Calculated properties

| crystal | space group | theory | result |
|---|---|---|---|
| tetragonal TaRu$_{2}$Pd | P4/mmm | DFT (r2SCAN) | states at Fermi level with spin-orbit coupling 0.70 per eV per atom |
| rhombohedral Rb$_{3}$AuSe$_{2}$ | R$\bar{3}$c | r²SCAN + spin-orbit coupling | r2SCAN gap with the coupling 2.29 eV |
| Li2CuFeO4 | P2/m | r²SCAN+U | computed band gap 0.64 eV |
| MgZn2Ga7 | Cmmm | DFT (r2SCAN) | absorption of a small sphere in water (400 to 700 nm) 5.7 μm²/μm³; absorption of a small sphere in water (700 to 1350 nm) 2.0 μm²/μm³ |
| orthorhombic Cs$_{2}$AgMnCl$_{5}$ | Cmc2$_{1}$ | r²SCAN+U+rVV10 | net moment 0.00 μB/atom |
| tetragonal V$_{5}$Fe$_{4}$Co | P4/mmm | DFT (r2SCAN) | energy of formation -0.06 eV/atom |
| TiPtCu | Cmcm | DFT (r2SCAN) | states at Fermi level with spin-orbit coupling 0.62 per eV per atom; cohesive energy with spin-orbit coupling 5.17 eV/atom |
| orthorhombic TaMoPt$_{6}$ | Pmm2 | DFT (r2SCAN) | electrons per atom (filled shells, Ta 5d) 3.8; band centre from the Fermi level (filled shells, Ta 5d) -3.76 eV; electrons per atom (filled shells, Mo 4d) 5.1; band centre from the Fermi level (filled shells, Mo 4d) -3.28 eV; electrons per atom (filled shells, Pt 5d) 8.9; band centre from the Fermi level (filled shells, Pt 5d) -3.93 eV |
| tetragonal YCo$_{2}$P$_{2}$ | P4/nmm | DFT (r2SCAN) | energy of formation -0.99 eV/atom |
| tetragonal SrVCoAs$_{2}$ | I$\bar{4}$m2 | DFT (r2SCAN) | site moments (V) 1.56 μB; site moments (Co) -1.71 μB; site moments (As) -0.07 μB |
| rhombohedral Mg$_{16}$MoAl$_{12}$ | R3m | DFT (r2SCAN) | net moment 0.03 μB/atom |
| AgPuSnCl6 | P-31c | r²SCAN+U | quadrupole coupling size (Cl) 14.1 MHz; highest NQR line (Cl) 7.77 MHz |
| Y4Mg3 | I4/mmm | DFT (r2SCAN) | absorption of a small sphere in water (400 to 700 nm) 22 μm²/μm³; absorption of a small sphere in water (700 to 1350 nm) 6.1 μm²/μm³ |
| monoclinic Ti$_{8}$C$_{2}$N | C2/m | DFT (r2SCAN) | energy of formation -0.72 eV/atom |
| tetragonal GaHfSbO$_{6}$ | P4$_{2}$nm | r²SCAN shifted to the HSE06 gap | onset of direct absorption at 1 per μm 4.97 eV; computed onset above band gap 0.65 eV; onset of direct absorption at 10 per μm 5.76 eV; direct absorption at 589 nm 0.00 per μm; efficiency of an ideal solar cell 0.5 μm thick by direct absorption 0.0 % |
| monoclinic Sr$_{2}$Ag$_{6}$ZnGa | C2/m | DFT (r2SCAN) | plasma frequency 4.06 eV; rms Fermi velocity 5.97 ×10⁵ m/s; resistivity times mean free path 19.2 ×10⁻¹⁶ Ω m²; lowest plasma frequency 3.45 eV; highest plasma frequency 4.98 eV; resistivity times mean free path along best axis 13.6 ×10⁻¹⁶ Ω m² |
| orthorhombic RbZnCl$_{3}$ | Cmc2$_{1}$ | hybrid DFT (HSE06) | computed band gap 5.85 eV |
| monoclinic C$_{9}$H$_{6}$OS | Pc | r²SCAN+rVV10 | quadrupole coupling size (S) 27.6 MHz; highest NQR line (S) 15.1 MHz |
| rhombohedral Nb$_{6}$Al$_{7}$ | R$\bar{3}$m | DFT (r2SCAN) | states at the Fermi level 0.66 per eV per atom |
| Bi4MnFe3O12 | P1 | r²SCAN+U | shear modulus 45.8 GPa; Young's modulus 120 GPa; Poisson ratio 0.31; density 8.27 g/cm³; hydrostatic bulk modulus 98.7 GPa; universal anisotropy index 2.0 |
| monoclinic Pd$_{4}$Cu$_{5}$Au$_{2}$ | C2/m | DFT (r2SCAN) | mean interband ε2 from 800 to 2500 nm 29 |
| K7O2ICl2 | I4/mmm | r²SCAN+rVV10 | hole mass (in the ab plane) 1.3 m_e |
| monoclinic NaCoZrSe$_{3}$ | P2$_{1}$/m | DFT (r2SCAN) | mean electron mass 0.59 m_e |
| monoclinic Zn$_{2}$CoCl$_{6}$ | C2/c | hybrid DFT (HSE06) | sizes of the largest moments within atomic spheres (Co) 2.62 μB |
| monoclinic KC$_{4}$O$_{2}$F$_{2}$ | P2/c | r²SCAN shifted to the HSE06 gap | refractive index at long wavelengths 1.60; electronic permittivity 2.57; refractive index at 589 nm 1.63; birefringence at long wavelengths 0.144; birefringence at 589 nm 0.165; Abbe number 30 |
| monoclinic Y$_{4}$BiSeS$_{2}$ | P2/m | DFT (r2SCAN) | nearest neighbours (Y–S) 2.74 Å; nearest neighbours (Y–Se) 2.98 Å; nearest neighbours (Y–Bi) 3.05 Å |
| monoclinic ScHf$_{5}$P$_{6}$ | C2/m | DFT (r2SCAN) | elastic constant (C44) 121 GPa; elastic constant (C55) 121 GPa; elastic constant (C66) 88.0 GPa; elastic constant (C15) -45.4 GPa; elastic constant (C25) 45.7 GPa; elastic constant (C35) 0.5 GPa |
| tetragonal SrEuH$_{2}$Br$_{2}$ | P4mm | DFT (r2SCAN) | field gradient Vzz (Sr) 1.95 ×10²¹ V/m²; field gradient's asymmetry (Sr) 0.00; quadrupole coupling size (Sr) 14.4 MHz; highest NQR line (Sr) 2.39 MHz; field gradient Vzz (Eu) 5.48 ×10²¹ V/m²; field gradient's asymmetry (Eu) 0.00 |
| Ti5ZnGa3 | P63/mcm | DFT (r2SCAN) | energy of formation -0.46 eV/atom |
| orthorhombic Mg$_{3}$Pt$_{2}$Cu | Cmmm | DFT (r2SCAN) | interband ε2 (3 eV) 6.8; interband ε2 (5 eV) 4.2 |
| Ba5PuN4H2 | Amm2, No. 38 | DFT (r2SCAN) | hole mass (along b) 2.2 m_e; hole mass (along c) 3.9 m_e |
| Cd3(SeO3)2Cl2 | C2/m | DFT (r2SCAN) | electron density of states mass 1.1 m_e; effective density of conduction states at 300 K 2.8e+19 per cm³; distance to the next conduction band 0.88 eV; hole mass 1.7 m_e; hole density of states mass 3.0 m_e; effective density of valence states at 300 K 1.3e+20 per cm³ |